Computed values

| Compound | Space group | Case | Method | Remark | Magnetization M [μ_B/atom] |
|---|---|---|---|---|---|
| K1 Pr1 S2 | R-3m | (0001)-plane biaxial strain: +1.6% | vdW-DF2 | - | 0.50 |
| Fe3 Ni2 Pt1 | Cmmm | shear strain of +2.4% between the [001] and [100] directions | AM05 | - | 1.61 |
| Al3 Mn1 | P4_2/mnm | (001)-plane biaxial strain: +0.8% | PBEsol+SOC | - | 0.25 |
| MnGa2S2Se2 | P1 | - | r2SCAN+rVV10 | - | 0.71 |
| RbCoO6Br | P312 | on the lattice of RbCoO6I | r2SCAN | - | 0.11 |
| Co6 Ir1 Pt1 Si4 | Pm | (001)-plane biaxial strain: +1% | PBEsol | - | 0.21 |
| Al5 Mo1 Rh4 | P4/mmm | same cell size and shape as Ti5MoRh4 | LDA (VWN) | - | 0.03 |
| Bi2 Fe1 Na1 O6 | R3 | - | HSE06 | - | 0.50 |
| Ti2Br5Cl | Amm2 | on the lattice of Zr2Br5Cl | PBEsol+SOC | - | 0.12 |
| Co2 Ga1 Ir2 Ti2 Zn1 | P-4m2 | - | vdW-DF-C09 | - | 0.12 |
| Ag1 Au5 Co1 | R3m | (11-20)-layered antiferromagnetic order | PBEsol | - | 0.00 |
| Mn8 Pd1 Ru3 | P4/mmm | - | PBEsol | doubtful | 0.96 |
| La2 Ni2 O5 | C2/c | P = 6 GPa | PBEsol | - | 0.13 |
| NaMoGa2F6 | Fm-3m | - | MS1 | - | 0.30 |
| Cr3 Fe1 S4 | I-42m | same cell size and shape as Cu3FeS4 | HISS | - | 1.75 |
| Mn2NiMg3 | P4/mmm | on the lattice of Mn2NiAl3 | LAK | - | 1.05 |
| Co4 Fe1 Zr1 | F-43m | (001)-plane biaxial strain: -2.4% | r2SCAN | - | 1.44 |
| Co3GaAl2In | C2/m | -3% biaxial strain in the (001) plane | r2SCAN | - | 0.17 |
| Ag1 Co3 In2 Ni2 | R3m | same cell size and shape as Pd3Ni2AgIn2 | HSE06 | - | 0.94 |
| Cu1 O8 Sb2 Sr2 | C2/m | same cell size and shape as Sr2CuP2O8 | PBEsol0 | - | 0.08 |
| Al2 Co5 Ni1 | I4/mmm | - | HSE06 | - | 1.04 |
| IrCo5Ni | Cmmm | +3% biaxial strain in the (100) plane | r2SCAN | - | 1.54 |
| Cr1 N3 Ti2 | I4/mmm | - | HSE06 | - | 0.32 |
| S1 Se5 Ti1 V2 | P3m1 | - | r2SCAN+rVV10 | - | 0.23 |